Calculated properties

r2SCAN gives Mg interstitial at an a-type TED in hexagonal AlN [P6$_{3}$mc] (Burgers vector 1/3⟨11-20⟩, line along [0001], glide plane (1-100), core structure: 4 ring, one defect per 10.0 Å of line) a nearest-neighbor distance of Mg in bulk, q = +2 of 2.01 Å and a Löwdin atomic charge on Mg in the bulk (q = +2) of 1.74 e.

r2SCAN predicts that Mg_Ga substitutional defect at a 90° Shockley partial with Ga core in cubic GaSb [F-43m] (Burgers vector 1/6⟨112⟩, line along ⟨110⟩, glide plane (111), core structure: glide set, with the double-period reconstruction, one defect per 17.3 Å of line) has a nearest-neighbor distance of Mg in bulk, q = -1 of 2.74 Å and a Löwdin atomic charge on Mg in the bulk (q = -1) of 1.35 e.